DFT results

We ran r²SCAN+rVV10 on the etch step CH2F2(g) → CH2F (on 1 Al and 1 O) + F (on 1 Al) (CH2F2 breaking its C-F bond) on bare amorphous Al2O3 (1.11 nm² cell) (remark: one patch of a glass that a learned potential made) and found that its zero-point energy correction to the barrier relative to the adsorbed reactant is -0.07 eV, its ΔZPE (separated reactants → TS) is -0.03 eV, its change in zero-point energy upon adsorption, before reaction is 0.04 eV and its ZPE correction to the reaction energy (separated reactants → product) is 0.05 eV. When O on As's site next to Si on Ga's site in zinc-blende GaAs (F-43m) (charge +2, Cs symmetry, local vibrational mode: the 4th highest of 4) is calculated with r2SCAN meta-GGA, the change in harmonic wavenumber when the defect's silicon-28 atom is replaced by silicon-30 is -6.7 cm^-1 and the Δω_harm (¹⁶O → ¹⁸O at the defect O) is -3.5 cm^-1. We ran r²SCAN with semicore states on an O atom (bonded to 2 In and 1 Ga at 1.93 to 2.16 Å) in non-crystalline In–Ga–Zn oxide with [In]:[Ga]:[Zn] = 3:2:1 (defect-free, quenched sample 4) (remark: such values missed their lab check; a learned potential made the glass; the sign means little, as η is near 1) and found that its ¹⁷O C_Q is 3.84 MHz. We ran HSE06 on r²SCAN+rVV10 geometries on P21/c HfO2 with 6.25% of the cations replaced by Li, charge-balanced by O vacancies at 4.69% site concentration (stress-free, one quasi-random Hf30Li2O61 cell) (remark: not checked against measurements) and found that its ΔE_HOMO relative to the polar Pca2_1 phase, aligned at the anions is 0.05 eV and its conduction-band offset relative to the polar Pca21 phase (anion-aligned) is -0.32 eV. We ran r²SCAN+rVV10 on C on Mg's site in MgZnSe2 (P-4m2) (an ordered alloy) (remark: the spin is unsure) and found that its N_unpaired (q = +2) is 0.0, its N_unpaired (q = +1) is 1, its N_unpaired (q = 0) is 0.0, its N_unpaired (q = -1) is 1, its m_loc(C), q = +1, PAW-sphere projection is 0.42 Bohr magnetons and its m_loc(C), q = -1, PAW-sphere projection is 0.20 Bohr magnetons. When an In atom (bonded to 4 O and 1 H; to 4 O without the defect; 1.92 Å from the defect) at an O vacancy with one H 2.8 Å away (charge -1; as H on metal; the missing O was bonded to 3 Ga; the metals nearest to the vacant site are Ga at 1.5 Å, Ga at 1.7 Å, Ga at 2.2 Å, Ga at 3.2 Å and Ga at 3.3 Å) in amorphous oxide of In and Ga in the atomic ratio 1:5 is calculated with HSE06 on r²SCAN geometries (remark: such values missed their lab check, which had only other elements; a learned potential made the glass; metals trap two of the electrons, and in HSE06 such forms are almost never as stable as charge +1), the ¹¹⁵In NMR quadrupolar coupling parameter C_Q is 272 MHz. We ran rev-vdW-DF2 on an ordered monolayer of the thiol C12H26S (R-SH → RS* + H*, R = dodecyl, H* on a surface anion) on clean β-Ga2O3 (010) surface (remark: this kind of calculation missed its lab check; at one density or more, includes a rearrangement of the surface) and found that its optimal packing density among 1.46, 2.91 and 4.37 (lowest energy per molecule) is 1.46 molecules/nm². We ran r²SCAN-D4//ωB97X-D3(BJ) on the gas-phase abstraction MoBr4 + SiCl3 → MoBr3 + SiBrCl3 (remark: the same calculation in ωB97M-V missed its lab check on transition metals' reaction enthalpies) and found that its ΔH_rxn at 298 K is -73.7 kJ mol⁻¹. When one H2 molecule in a-CaMgSi2O6 is calculated with PBE0-D3(BJ) on r²SCAN+rVV10 geometries (remark: not checked against measurements; a learned potential made the glass), the ΔE_sol (free gas → lowest-energy site, negative if exothermic, median over 5 cells) is -0.06 eV. We ran r²SCAN + T-matrix and Boltzmann transport on Nb at the In position (Nb_In) in rhombohedral ZnInGaO4 (R3m, #160) (ordered model, charge +2, no free-carrier scattering, 1e20 defects/cm³) (remark: this method missed its lab check on dopants that give free carriers; the defect's scattering is probably a little low; the change in the bonds probably reaches beyond the atoms calculated; the real, disordered material conducts heat much less well) and found that its κph(300 K) along c is 14.9 W/m·K. When Ca at the Hf position (Ca_Hf) in cubic HfN (Fm-3m, #225) (rich limits set by the pure elements or spontaneous vacancies, ignoring other compounds) is calculated with RPBE on r²SCAN geometries (remark: not checked against measurements), the dissolution energy of Ca from bulk Ca (Hf-rich) is 0.08 eV and the dissolution energy of Ca from bulk Ca (N-rich) is -0.69 eV. When a Fe interstitial defect (Fe_i) in ferroelectric orthorhombic HfO2 is calculated with HSE06 hybrid DFT (remark: a lower state may be missing; this method missed its lab check on levels), the emission linewidth at room temperature for hole capture by the +1 charge state is 0.64 eV. When an In atom (bonded to 6 O at 2.10 to 2.27 Å) in amorphous oxide of In and Ga in the atomic ratio 2:1 (defect-free, quenched sample 5) is calculated with r²SCAN with semicore states (remark: such values missed their lab check, which had only other elements; a learned potential made the glass), the ¹¹⁵In NMR quadrupolar coupling parameter C_Q is 252 MHz. We ran vdW-DF2 on cyclopentadienyl tris(dimethylamido)zirconium on clean Pd(111) (coverage 0.95 per nm², intact) (remark: may include a relaxation of the slab itself) and found that its shortest interfacial N-Pd bond, adsorbate N to substrate Pd is 2.29 Å. We ran r²SCAN+rVV10 on the reaction O-H* + Si3H8 → O-SiH2(SiH3)* + SiH4 (first ligand exchange) on α-cristobalite SiO2(101) surface with 4.9 single silanol groups/nm² (1.63 nm² cell) and found that its Hirshfeld charge on the reacting H atom in the transition state is 0.12 e, its position of the slab's highest filled level on the vacuum scale following the reaction and release of any volatile product is -7.25 eV, its slab ε_LUMO referenced to the vacuum level (after the step, any evolved gas removed) is -1.52 eV and its Δμ⊥ per cell after the step vs. the surface before it (positive outward, any gas product removed) is 0.20 e Å. We ran rev-vdW-DF2 on adsorbed CH2CH2OH on chd-precovered (1.9 nm⁻²) Ru(0001) (1.59 nm² cell, chd: 1,3-cyclohexadiene) (remark: this method missed its lab check on clean surfaces; the clean surface's cell may differ in width) and found that its ΔE_ads relative to the clean surface (positive = weaker adsorption) is 0.25 eV.